Calculations on Ru2Al3 in I4/mmm, No. 139 with DFT-r2SCAN yield a net spin moment of 0.0 μ_B/atom.
Calculations on AcPd2Cd2 in I4/mmm with DFT-r2SCAN yield a theoretical density of 9.63 g/cm3, an energy of cohesion of 3.40 eV/atom and a density of states at the Fermi energy of 0.439 per eV per atom.
Calculations on CoSn3PO4 in R3m, No. 160 with DFT-HSE06 yield a computed E_gap of 1.6 eV.
Calculations on BiTeI in F-43m with DD-r2SCANH with spin-orbit coupling yield an offset of the lowest direct gap above the band gap computed with DD-r²SCANH of 0.29 eV.
With DFT-HSE06, we obtain for ordered Ca3GeSe1.5S2.5 in R3m, No. 160 an average volume per atom of 24 A^3/atom.
Calculations on CaPt2B in P6222, No. 180 with DFT-r2SCAN yield a computed E_gap of 0.0 eV.
With r2SCAN+rVV10, we obtain for Cs2LiRhF6 in Fm-3m, No. 225 a net spin moment of 0.0 μ_B/atom.
Calculations on ordered Hg0.5Cd0.5S in Ibam, No. 72 with DFT-r2SCAN yield a high-frequency dielectric constant ε∞ of 6.31.
Calculations on Ba2PtRhN2 in Pmmm, No. 47 with phonons alone in r2SCAN, at 300 K yield an electron mean free path λ at 300 K (r2SCAN) of 28.3 nm.
With r2SCAN, for the best-conducting or the mean polarisation, we obtain for OsIrP in F-43m, No. 216 an energy ħω_pl of the lowest plasma resonance (highest-conductivity or mean polarisation) of 22.47 eV.
Calculations on half-Heusler TiPdSb with DFT-r2SCAN yield a flat-surface absorptance averaged over the solar spectrum of 57 %, a negative of the ratio of the real to the imaginary part of the permittivity at 633 nm of 0.00, a 633 nm reflectivity of 44 %, a daylight transmittance at a film thickness of 10 nm of 24 %, a reflectance difference between polarizations at 633 nm of 1 points and an Ep,mid/Ep,max of the three principal plasma energies of 1.
Calculations on ScZrTc in I4mm with r2SCAN+rVV10 yield a theoretical density of 6.54 g/cm3, an energy relative to the most stable decomposition products of 28 meV per atom, an energy of cohesion of 5.85 eV/atom and a density of states at the Fermi energy of 0.65 per eV per atom.
With DFT-PBE, we obtain for YRh2B2 in I4/mmm, No. 139 an E_f of -0.7 eV/atom.
Calculations on PbCuScS3 in C2/m with DFT-r2SCAN yield an E_f of -1.2 eV/atom.
Calculations on LuFeB2 in Pnma with a learned potential, at 300 K with vibrations, on a structure that the potential relaxed and DFT didn't yield a MLIP atomic volume at 300 K with phonon contributions of 11.09 A^3/atom.
With DFT-r2SCAN, we obtain for SrCdSiS4 in Ama2, No. 40 a computed Eg^dir of 3.35 eV.